Crystal, Space group, Case, Method, Remark, Calculated band gap [eV], experiment
monoclinic BF2, "P2_1/c, monoclinic", at a pressure of 1 GPa, HSE06+D3, -, 6.80, -
hexagonal Hf4AuC2As, "P-6m2, hexagonal", -, r2SCAN-L, -, 0.00, -
monoclinic Zr4Fe2Pd2Bi3Sb, "C2, monoclinic", fixed Zr4Fe2Ni2Bi3Sb cell, r2SCAN+rVV10, -, 0.84, -
rhombohedral YCuSe2, "R-3m, rhombohedral", -, LDA, -, 1.39, -
cubic KNa2Sb, "Fm-3m, cubic", -, r2SCAN, -, 1.46, "band gap = 1.0 eV (cubic, AlCu2Mn type, p-type)"
tetragonal Lu3Zn2Ga, "P4/mmm, tetragonal", -, r2SCAN, -, 0.00, -
rhombohedral Ag2SnGeBr6, "R3, rhombohedral", "-4.5% [0001] uniaxial strain, lateral dimensions fixed", DD-r2SCANH, -, 4.18, -
monoclinic K2HOCl, "P2_1/m, monoclinic", "+2% [001] uniaxial strain, lateral dimensions fixed", PBEsol, -, 3.78, -
monoclinic TiSn3S6Se2, "C2/m, monoclinic", -, rev-vdW-DF2, doubtful: the gap is so narrow that the bands may be crossed or inverted, 0.06, -
SrAl2S4, I422, +1.6% biaxial strain in the (110) plane, GW (G0W0@r2SCAN), -, 5.72, -
BeGeAs2, I-42d, -, HSE06, -, 1.33, -
trigonal Li2BaCaBi2, "P-3m1, trigonal", -, r2SCANh, -, 0.88, -
MgZr2Au3, P4/mmm, -, r2SCAN, -, 0.00, -
hexagonal WV3C4, "P-6m2, hexagonal", -, BEEF-vdW, -, 0.00, -
wurtzite BP, -, "+3% [11-20] uniaxial strain, lateral dimensions fixed", rMGGAC, -, 1.10, "unstrained BP (adamantine, F-43m): band gap = 2.0 eV (300 K)"
monoclinic AlBN2, "Pm, monoclinic", -1% [100] uniaxial strain, RS-DDH, -, 3.20, -